Calculated properties

Within r²SCAN, orthorhombic Ti3Bi (space group Cmcm, No. 63) (ISPIN = 1) is found to have a density of 7.91 g cm⁻³, an atomization energy per atom of 4.23 eV atom⁻¹ and a Fermi-level density of states of 1.134 per eV per atom.
Within r²SCAN, NbFeB3 (space group Cmcm) is found to have a density of 6.82 g cm⁻³, a decomposition energy ΔEd (compound minus competing phases) of 25 meV per atom, an atomization energy per atom of 6.46 eV atom⁻¹ and a Fermi-level density of states of 0.30 per eV per atom.
orthorhombic BiInTe (space group Pnma, No. 62) was studied in r2SCAN+rVV10, where its density equals 7.23 g cm⁻³, its decomposition energy ΔEd (compound minus competing phases) equals -13 meV per atom and its atomization energy per atom equals 2.87 eV atom⁻¹.
RuOs (space group P-6m2) was studied in r²SCAN, where its density equals 17.59 g cm⁻³, its decomposition energy ΔEd (compound minus competing phases) equals 1 meV per atom, its atomization energy per atom equals 7.22 eV atom⁻¹ and its Fermi-level density of states equals 0.67 per eV per atom.
cubic Zr3Zn (space group Pm-3m, No. 221) was studied in r²SCAN, where its density equals 6.87 g cm⁻³, its decomposition energy ΔEd (compound minus competing phases) equals 35 meV per atom, its atomization energy per atom equals 4.76 eV atom⁻¹ and its Fermi-level density of states equals 0.72 per eV per atom.
Within r²SCAN, scheelite-type calcium selenate is found to have a density of 4.09 g cm⁻³, a decomposition energy ΔEd (compound minus competing phases) of -111 meV per atom and an atomization energy per atom of 4.48 eV atom⁻¹. As measured, CaSeO4 (I41/a) has a density of 3.93 g/cm³ (tetragonal).
Within r2SCAN+U, monoclinic CoNb2(P2O7)3 (space group P21/c, No. 14) is found to have a density of 3.19 g cm⁻³ and a decomposition energy ΔEd (compound minus competing phases) of -15 meV per atom.
NaMgSb (space group P4/nmm) was studied in r²SCAN, where its density equals 3.41 g cm⁻³, its decomposition energy ΔEd (compound minus competing phases) equals -118 meV per atom and its atomization energy per atom equals 2.44 eV atom⁻¹.
BiAl(BO3)2 (space group C2) was studied in r²SCAN, where its density equals 4.35 g cm⁻³, its decomposition energy ΔEd (compound minus competing phases) equals 26 meV per atom and its atomization energy per atom equals 5.99 eV atom⁻¹.
Within r2SCAN+rVV10, alpha-bismuth telluride (ISPIN = 1) is found to have a density of 7.56 g cm⁻³ and an atomization energy per atom of 2.77 eV atom⁻¹. In experiments on Bi2Te3 (R-3m), the cohesive energy is 2.34 eV per atom (heats of formation). In experiments on Bi2Te3 (tellurobismuthite, R-3m), the density is 7.74 g/cm³.
tetragonal NiTiTeO6 (space group P42nm, No. 102) was studied in r2SCAN+U, where its density equals 5.67 g cm⁻³ and its decomposition energy ΔEd (compound minus competing phases) equals -28 meV per atom.
tetragonal magnesium boron nitride (Mg3BN3) (space group P4/mmm, No. 123) was studied in r²SCAN, where its density equals 2.77 g cm⁻³ and its decomposition energy ΔEd (compound minus competing phases) equals 68 meV per atom. Measurements on Mg3BN3 (hexagonal, Mg3BN3(I), low-pressure phase, P63/mmc) find a density of 2.4 g/cm³ (calculated from lattice parameters).
tetragonal YCr2Si2C (space group P4/mmm, No. 123) was studied in r²SCAN, where its density equals 5.20 g cm⁻³, its decomposition energy ΔEd (compound minus competing phases) equals 21 meV per atom, its atomization energy per atom equals 5.13 eV atom⁻¹ and its Fermi-level density of states equals 0.43 per eV per atom.
rhombohedral Mn5Ni8Sn3 (space group R-3m, No. 166) was studied in r²SCAN, where its density equals 8.55 g cm⁻³, its decomposition energy ΔEd (compound minus competing phases) equals 22 meV per atom, its atomization energy per atom equals 4.19 eV atom⁻¹ and its Fermi-level density of states equals 0.56 per eV per atom.
Within r2SCAN+rVV10, cubic lanthanum bismuthide (LaBi) (space group Fm-3m, No. 225) is found to have a density of 7.94 g cm⁻³, an atomization energy per atom of 4.69 eV atom⁻¹ and a Fermi-level density of states of 0.078 per eV per atom.
Within r²SCAN, Mo3Mn3B8 (space group Pmm2) is found to have a density of 7.21 g cm⁻³, a decomposition energy ΔEd (compound minus competing phases) of 26 meV per atom, an atomization energy per atom of 5.88 eV atom⁻¹ and a Fermi-level density of states of 0.34 per eV per atom.